Calculated properties

1. bare (001) surface of monoclinic HfO2, C atom (in CH3O; bonded to 3 H and O) of reacted MeOH (split into CH3O (on Hf) and H (on O)), areal coverage of 0.95 per square nanometer: r²SCAN on r²SCAN+rVV10 geometries (remark: the surface is metastable, as it has a lower form; other products may be lower) ground-state Bader charge of C 0.52 e, QTAIM charge of C in the presence of the core hole, including the hole's charge -0.53 e, gain in QTAIM electron population of the adsorbate due to the core hole (exaggerates the charge transfer) 0.17
2. adsorbate-free Ru (0001) facet, C atom (bonded to 3 H and C; one of 2 alike) of intact adsorbed SiMe3(NEt2), areal coverage of 0.99 per square nanometer: r²SCAN on r²SCAN+rVV10 geometries ground-state Bader charge of C 0.03 e, difference between the highest and lowest initial-state C 1s shifts of like atoms 0.05 eV
3. Si0.5Ge0.5(100) with Si–OH and Ge–H on every dimer, alternating sides along the dimer row, C atom (in C2H6In; bonded to 3 H and In; one of 2 alike) of reacted InMe3 (split into C2H6In (on Ge and O) and CH3 (on Si)), areal coverage of 0.82 per square nanometer: r²SCAN on r²SCAN+rVV10 geometries (remark: one random arrangement of the alloy; other products may be lower) ground-state Bader charge of C -0.36 e, QTAIM charge of C in the presence of the core hole, including the hole's charge -1.19 e, gain in QTAIM electron population of the adsorbate due to the core hole (exaggerates the charge transfer) 0.31, difference between the highest and lowest initial-state C 1s shifts of like atoms 0.11 eV
4. β-Si3N4(0001) with 6.0 F and 6.0 NH per nm², C atom (in C4H12HfO4; bonded to 3 H and O; C-O 1.45 Å) of reacted Hf(OMe)4 (turned into C4H12FHfO4 (with F from the slab, on Si)), areal coverage of 0.67 per square nanometer: r²SCAN on r²SCAN+rVV10 geometries (remark: other products may be lower) ground-state Bader charge of C 0.40 e, QTAIM charge of C in the presence of the core hole, including the hole's charge -0.61 e, gain in QTAIM electron population of the adsorbate due to the core hole (exaggerates the charge transfer) 0.13
5. Mo(110), with half a layer of O in threefold hollows (2×1), C atom (in C2H6N; bonded to 3 H and N; C-N 1.46 Å) of reacted Ta(NMe2)5 (split into C8H24N4Ta (on Mo and O) and C2H6N (on Mo)), coverage 0.89 per nm²: r²SCAN on r²SCAN+rVV10 geometries (remark: other products may be lower) ground-state Bader charge of C 0.35 e, QTAIM charge of C in the presence of the core hole, including the hole's charge -0.75 e, gain in QTAIM electron population of the adsorbate due to the core hole (exaggerates the charge transfer) 0.56
6. SiO2(0001) (α-quartz, 9.7 geminal silanols/nm²), C atom (bonded to 3 H and Al; one of 3 alike) of intact adsorbed AlMe3, areal coverage of 0.70 per square nanometer: r²SCAN on r²SCAN+rVV10 geometries ground-state Bader charge of C -0.68 e, QTAIM charge of C in the presence of the core hole, including the hole's charge -1.35 e, gain in QTAIM electron population of the adsorbate due to the core hole (exaggerates the charge transfer) 0.06, difference between the highest and lowest initial-state C 1s shifts of like atoms 0.52 eV
7. bare, unpassivated (110) NiAl, C atom (bonded to 2 O and C, and to Ni of the surface) of intact adsorbed CF3COOH, areal coverage of 1.08 per square nanometer: r²SCAN on r²SCAN+rVV10 geometries ground-state Bader charge of C 0.84 e, QTAIM charge of C in the presence of the core hole, including the hole's charge -0.01 e, gain in QTAIM electron population of the adsorbate due to the core hole (exaggerates the charge transfer) 0.67
8. bare, unpassivated (110) RuAl, C atom (bonded to H, O and 2 C) of intact adsorbed iPrOH, areal coverage of 1.00 per square nanometer: r²SCAN on r²SCAN+rVV10 geometries ground-state Bader charge of C 0.45 e, QTAIM charge of C in the presence of the core hole, including the hole's charge -0.61 e, gain in QTAIM electron population of the adsorbate due to the core hole (exaggerates the charge transfer) 0.39